First-principles data

Task: estimate the HSE result for BeScB3O7 (space group C2221, No. 20).
Answer: magnetic moment 0.00 μB/atom

Task: estimate the GGA-PBEsol result for Bi2ThHfO7 (space group Cmcm).
Answer: magnetic moment 0.00 μB/atom

Task: estimate the r²SCAN+rVV10 result for CaAl4O7 (space group C2/c).
Answer: magnetic moment 0.00 μB/atom

Task: estimate the HSE result for bixbyite-type Bi2O3.
Answer: magnetic moment 0.00 μB/atom